DFT results

## MgSr3Si8 (R32)
SevenNet-0 (machine-learned potential) results
remark: doubtful: it relaxed to a cell whose proportions differ from the given one's by over 8%
lowest zone-centre optic mode frequency (negative when imaginary): -65.20 cm^-1

## HgCdSTe (P3m1), -0.5% [0001] uniaxial strain
PBEsol+D3 results
remark: without LO-TO splitting
highest Γ-point phonon frequency: 278 cm^-1

## L10 CuNi
r²SCAN results
remark: without LO-TO splitting
highest Γ-point phonon frequency: 288 cm^-1

## Al6Sb5As (Pm), +1.5% [100] uniaxial strain
PET-MAD-S 1.6 (machine-learned potential) results
average volume per atom: 28.6 Å^3/atom

## LiTaS3 (R3c)
r²SCAN+rVV10 results
remark: doubtful: it includes the strain energy of another functional's geometry
formation enthalpy: -1.21 eV per atom

## AlY2InN4 (P-4m2)
PET-OMat-S (machine-learned potential) results
elastic stiffness constant C44: 53.76 GPa
polycrystalline Poisson's ratio ν (Hill average): 0.332
polycrystalline longitudinal sound velocity: 5.928 km/s
aggregate shear-wave velocity VS: 2.975 km/s
Debye temperature from elastic constants: 400.8 K

## Zr2Ba3O7 (I4/mmm)
GGA-PBEsol results
hole effective mass mh* harmonically averaged over directions: 1.348 m0

## MoWN3F3 (Cm), (100) in-plane biaxial strain of -2.4%
GGA-PBEsol results
electronic density of states near the Fermi level (within about 0.2 eV): 0.389 states/eV per atom
strain energy per atom: 17.26 meV atom⁻¹
direction-averaged in-plane stress σip (positive for tension): -7.354 GPa

## BiInMn3Ti3 (Amm2)
PET-OMat-S (machine-learned potential) results
lowest zone-centre optic mode frequency (negative when imaginary): 59.84 cm^-1

## GaAl3N4 (Pm-3m), at 4 GPa
GGA-PBEsol results
average volume per atom: 8.5 Å^3/atom

## Al3Ga3Fe2 (P2/m), (001) in-plane biaxial strain of +1%
GGA-PBE results
unit cell dimension a: 6.339 angstrom
cell length b: 6.546 angstrom
c-axis lattice parameter: 6.242 angstrom
density: 5.152 g/cc
mean nearest-neighbor separation: 2.387 angstrom
minimum first-shell coordination distance d_min of Fe: 2.361 angstrom

## Sn2ZnCdO6 (R3)
r²SCAN results
hole effective mass mh* harmonically averaged over directions: 2.645 m0

## ScInCd3O6 (R3m), at 10 GPa
PET-OMAD-S (machine-learned potential) results
average volume per atom: 13.7 Å^3/atom

## NbTaLiKO6 (C2), using the LiAgTaNbO6 cell parameters
GGA-PBE results
hole effective mass mh* harmonically averaged over directions: 1.832 m0

## HgCd5S5Se (P3m1)
GGA-PBEsol results
theoretical minimum vertical band gap: 0.408 eV

## NiPt2Pd (Pmmm), -3.6% [010] uniaxial strain
GGA-PBE results
average volume per atom: 14.4 Å^3/atom

## Sn4C9Si3 (P3m1), at 6 GPa
rev-vdW-DF2 results
theoretical band gap: 0.00 eV

## Al3Cu3MoNb (Pm), sheared by +3% between the [100] and [010] axes
GGA-PBE results
mean nearest-neighbor separation: 2.633 angstrom
minimum first-shell coordination distance d_min of Cu: 2.571 angstrom
longest center-to-vertex distance in the Cu coordination polyhedron: 2.939 angstrom

## AlGa2InP4 (Amm2)
GGA-PBEsol results
average volume per atom: 21.4 Å^3/atom

## wurtzite MgTe (P63mc), +0.5% biaxial strain in the (0001) plane
GGA-PBE results
unit cell dimension a: 4.631 angstrom
c-axis lattice parameter: 7.470 angstrom
density: 3.637 g/cc
mean nearest-neighbor separation: 2.824 angstrom
minimum first-shell coordination distance d_min of Mg: 2.824 angstrom
longest center-to-vertex distance in the Mg coordination polyhedron: 2.824 angstrom
expt.: unstrained MgTe (wurtzite, P63mc): a = 4.54, c = 7.39 Å (298 K), density 3.86 g/cm³ (calculated (X-ray) density)

## WTa4N4Cl4 (P3m1)
GGA-PBE results
electronic density of states near the Fermi level (within about 0.4 eV): 0.517 states/eV per atom

## WMo (Cmmm)
AM05 results
remark: doubtful: it includes the strain energy of another functional's geometry
E − E(P21/m): -0.66 meV atom⁻¹

## Al2AsSb (P3m1)
PET-OMat-S+D3(BJ) (machine-learned potential) results
lowest zone-centre optic mode frequency (negative when imaginary): 52.67 cm^-1

## W2MoVS8 (Pmm2)
GFN1-xTB (tight binding) results
bulk modulus K: 53 GPa